Simulation summary

* a bilayer of GaSe-type In2SSe (Se-In-In-S from the bottom) on GaSe-type In2SSe (S-In-In-Se from the bottom) sliding from AbbA BccB to AbbA CaaC stacking, sites lettered from the bottom, anions in capitals: LDA (remark: not checked against measurements) lattice parameter fixed to that of the isolated monolayer 3.877 Å, electrostatic potential step change (top − bottom, in vacuum) 43.1 mV, switchable 2D polarization (half the absolute change in out-of-plane dipole moment per unit area) 0.191 pC/m, barrier height along the sliding path 18.55 meV per unit cell, interlayer sliding barrier per unit area 1.425 meV/Å², maximum lateral force per unit area during interlayer sliding 325 MPa
* hydrogen-covered AlN(000-1), reaction Zn(C2H5)2(g) + H* → ZnC2H5* + C2H6(g) (exchange with a surface group; the molecule's C atom bonds to the surface group's H atom, and the rest of the molecule stays on the surface) at a surface N atom, H on three top atoms in four, 1.00 nm² cell: transition-state theory on rev-vdW-DF2//r2SCAN+rVV10 (remark: not checked against measurements) log10 of the reaction rate per free site (s⁻¹) from the gas phase at 1 Torr and 1100 °C 1.2, log10 of the reaction rate per free site (s⁻¹) from the gas phase at 1 Torr and 1350 °C 1.3, log10 of the reaction rate per free site (s⁻¹) from the gas phase at 1 Torr and 1600 °C 1.4, log10 of the rate constant (s⁻¹) for reaction from the adsorbed state at 1100 °C 9.6, log10 of the rate constant (s⁻¹) for reaction from the adsorbed state at 1350 °C 10.1, log10 of the rate constant (s⁻¹) for reaction from the adsorbed state at 1600 °C 10.5